First-principles data

compound & space group & case & theory & remark & result \\
\hline
magnesium tin indium sulfide (MgSnIn4S8) & R3m & - & GGA-PBEsol & - & D(E) averaged from about 0.4 eV below to about 0.4 eV above EF 0.197 states/eV per atom \\
Mn-Fe-Pt-Ni compound Mn3FePt2Ni6 & Pmm2 & neutral antisite Mn on the Pt sublattice (MnPt) (next to 1 Fe, 3 Mn and 8 Ni), 24-atom host supercell & r²SCAN & - & D(E) averaged from about 0.4 eV below to about 0.4 eV above EF 0.494 states/eV per atom; near-EF spin polarization -27.05 %; net spin magnetization integrated over the cell 41.81 μ_B; maximum local spin moment 3.842 μ_B \\
BaBi4O6Br2 & I4/mmm & O-site Cl (ClO) (next to 2 Bi), sublattice concentration 1/12 & r2SCAN+D3(BJ)-ATM & doubtful & D(E) averaged from about 0.4 eV below to about 0.4 eV above EF 0.085 states/eV per atom \\
W-Ir compound WIr3 & Pm-3m & neutral O at an interstitial site (O_i), 32-atom host supercell & r²SCAN & - & D(E) averaged from about 0.4 eV below to about 0.4 eV above EF 0.662 states/eV per atom \\
Cu-Zn-Sn compound Cu5Zn4Sn & P4/mmm & - & GGA-PBEsol & - & D(E) averaged from about 0.4 eV below to about 0.4 eV above EF 0.249 states/eV per atom \\
TaC (tantalum(IV) carbide) & I4/mmm & neutral Ta monovacancy (VTa), 32-atom simulation cell, -1.6% equibiaxial strain parallel to (001) & GGA-PBEsol & - & D(E) averaged from about 0.4 eV below to about 0.4 eV above EF 0.308 states/eV per atom \\
tantalum palladium selenide (Ta2PdSe6) & C2/m & Ta-site Hf (HfTa), sublattice concentration 1/6 & HSE06+D3(BJ) & - & D(E) averaged from about 0.4 eV below to about 0.4 eV above EF 0.126 states/eV per atom \\
Ag2CuSbS4 & I-42m & - & GGA-PBEsol & doubtful: the average over energy may be far from the value at the Fermi level itself, and can even change the other way & D(E) averaged from about 0.4 eV below to about 0.4 eV above EF 0.278 states/eV per atom \\